Calculated properties

| crystal | system | theory | remark | result |
|---|---|---|---|---|
| adsorbate-free AlN(11-20) | neutral Ga atom on Al's site, A_cell = 1.07 nm² | r2SCAN+rVV10 | its k-points omit Γ, so the gap may be too wide | theoretical gap of the thin slab with its surface states (with Ga in the top atomic layer) 3.93 eV; theoretical gap of the thin slab with its surface states (with Ga in the second atomic layer) 4.01 eV |
| amorphous phase of InGaZnO4 (270 K/ps quench) | Ga atom (with a share of the trapped electrons; neighbours O at 1.87, 1.91 and 1.91 Å; nearest metal In at 2.88 Å; 1.59 Å from the defect) at an O vacancy (charge 0; the missing O was bonded to 2 In, 1 Ga and 1 Zn; nearest metals Ga at 1.6 Å, In at 1.9 Å, Zn at 2.0 Å, In at 2.3 Å and In at 3.6 Å) | DFT (r2SCAN) | not checked against measurements; a learned potential made the glass; with the core hole its sign may differ | initial-state Ga 1s binding-energy shift (relative to its element's mean in the defect-free film) 0.13 eV; initial-state Ga 1s binding-energy shift (relative to the same atom without the defect) 0.28 eV |
| amorphous HfO2 surface bearing 6.7 OH groups per nm² | reaction O-H* + Hf(MeCp)2Me2 → O-Hf(MeCp)Me2* + MeCpH (Hf(MeCp)2Me2 = dimethylbis(methylcyclopentadienyl)hafnium) at a full inhibitor layer of aniline (bound by aniline + OH* → C6H6N* + H2O; 4.2 per nm²), 1.19 nm² supercell, gas pressure 10 Pa | transition-state theory on HSE06-D3(BJ)//r2SCAN+rVV10 | not checked against measurements; crowded by its periodic images; from a constrained structure, not a true saddle; one patch of a glass that a learned potential made; with estimated vibrations | log10 of the rate constant of the reaction from the adsorbed state in s⁻¹ (250 °C) -52.7 |
| H2O_ads on molybdenum (110) | - | r2SCAN+rVV10//rev-vdW-DF2 | the same calculation in rev-vdW-DF2 missed its lab check on binding energies | harmonic free energy of adsorption at 10 Pa (200 °C) 0.27 eV; harmonic free energy of adsorption at 10 Pa (300 °C) 0.48 eV; harmonic free energy of adsorption at 10 Pa (400 °C) 0.69 eV |
| the gas-phase dissociative ionization e⁻ + Zr(CH2Ph)Cl3 → Zr(CH2Ph)Cl2⁺ (rearranged) + Cl + 2 e⁻ | - | r2SCAN-D4//ωB97X-D3(BJ) | not checked against measurements | thermochemical threshold energy at 0 K 10.74 eV |
| gas-phase abstraction Ru(EtCp)2 + CH3 → Ru(cyclo[C(CH2CH2)CHCHCHCH])(EtCp) + CH4 | - | transition-state theory with Eckart tunneling on r2SCAN-D4//ωB97X-D3(BJ) | not checked against measurements | log10 of the rate constant in cm³ molecule⁻¹ s⁻¹ (100 °C, high-pressure limit) -18.0; log10 of the rate constant in cm³ molecule⁻¹ s⁻¹ (200 °C, high-pressure limit) -17.2; log10 of the rate constant in cm³ molecule⁻¹ s⁻¹ (300 °C, high-pressure limit) -16.5; log10 of the rate constant in cm³ molecule⁻¹ s⁻¹ (400 °C, high-pressure limit) -15.9 |
| single N atom inserted into amorphous Ta2N | avg. over cells, lowest-energy site occupancy 1/2, equilibrium with N2 (ideal gas) | PBEsol on rescaled r2SCAN geometries | not checked against measurements; a learned potential made the glass | log10 of the gas pressure in bar (25 °C) -75.0; log10 of the gas pressure in bar (100 °C) -58.1; log10 of the gas pressure in bar (400 °C) -28.1 |
| interstitial H in amorphous In-Ga-Zn oxide (In:Ga:Zn = 2:1:3) | mean over sites, Fermi level at the conduction band minimum, against ½H2 | DFT (r2SCAN) | a learned potential made the glass; not checked against measurements | formation energy (charge +1) -0.95 eV; formation energy (charge -1, counting only the hydride at -1) 1.34 eV |